At the HSE06-D3(BJ)//r2SCAN+rVV10 with a ωB97M-V cluster correction level, the etch step (*Si)2(*SiCl)SiCl + H2O(g) → (*Si)2(*SiCl)Si(OH) + HCl(g) (H2O replacing Cl) on Cl-terminated Si(100)-(2×1) (one Cl per dimer atom) (computational cell spanning 1.18 nm² in the surface plane) (remark: not checked against measurements) shows a reactant adsorption energy (negative if bound) of -0.33 eV, a reaction energy from separated reactants to separated products of 0.17 eV, an energy change on forming the adsorbed products from the separated reactants of 0.21 eV and a desorption energy of the gas-phase product of -0.03 eV.

According to ωB97M-V//r2SCAN+rVV10, the reaction O-H* + SiPh(OMe)3 → O-Si(OMe)3* + C6H6 (first ligand exchange) on SiO2(101) surface (α-cristobalite) bearing 4.9 OH/nm² as single silanols (cell cross-section 1.63 nm² parallel to the surface) (remark: not checked against measurements) has an adsorption energy before reaction (negative if bound) of -1.17 eV, a reaction energy from separated reactants to separated products of -2.02 eV, a pre-desorption reaction energy, from separated reactants to adsorbed products of -2.27 eV and a desorption energy of the gaseous product of 0.26 eV.